Y₄C₇ in P2₁/c, No. 14, interstitial Li (Liᵢ) / a hydrogen-like model (on r²SCAN's band mass) (remark: a hydrogen-like estimate) / donor ionization energy 0.00 eV / depth of the deepest CTL from the closest band edge 0.00 eV
(001)-oriented AcIr₂Ga₄ surface in Pnma, No. 62 / r²SCAN / γ_surf 1.2 J/m^2
(221̄)-oriented ZnBe₂Te₃ surface in Cc, No. 9 / r²SCAN+rVV10 / γ_surf 0.7 J/m^2
IrPdB in Fdd2 / r²SCAN / crystal density 13.82 g/cm³ / E_hull (compound itself excluded from the hull) -52 meV per atom / crystal binding energy relative to isolated atoms 6.09 eV per atom / density of states at the Fermi level 0.41 per eV per atom
Cu₂HgSnTe₂Se₂ in C2, No. 5 / HSE06 / theoretical smallest direct band-gap energy E_g,dir 0.36 eV / theoretical electronic band gap E_g with SOC included 0.23 eV
CaScGaO₄ in R3m, No. 160 / r²SCAN / volume per atom 13 Å3/atom
Cu₂CdGeTe₄ in I4̄2m, No. 121, interstitial Si (Siᵢ) / r²SCAN+rVV10, against HSE06's band edges / depth of the deepest CTL from the closest band edge 0.28 eV
Cu2ScO4 in C2/c, (10-1) surface / r²SCAN / γ_surf 1.6 J/m^2
BaPt3Cu2 in P6/mmm / LDA / shear modulus μ 69 GPa / Young's modulus E 181 GPa
(101̄2)-oriented Hf₃Ta₂Ge₃ surface in P6₃/mcm, No. 193 / r²SCAN / vacuum work function 4.1 eV
BaPd₂Zn₃ in P6/mmm, No. 191, neutral Ba vacancy (V_Ba) / r²SCAN+rVV10 / vacancy-induced change in total magnetic moment 0.00 μB
Ge₁₅TcTe₈Se₈ in P1, No. 1 / HSE06 / theoretical E_gap 0.8 eV